Calculations on an O atom (bonded to 2 Ga and 1 Zn; 3.24 Å from the defect) at an O vacancy holding one H (charge +1; as H on metal; the missing O was bonded to 1 In, 1 Ga and 2 Zn; nearest metals Ga at 1.9 Å, In at 2.3 Å, Zn at 2.6 Å, Zn at 3.1 Å and In at 3.6 Å) in amorphous InGaZnO4 with HSE06 on r²SCAN geometries (remark: such values missed their lab check; a learned potential made the glass; includes a lasting rearrangement of the glass) yield a ¹⁷O C_Q of 5.99 MHz.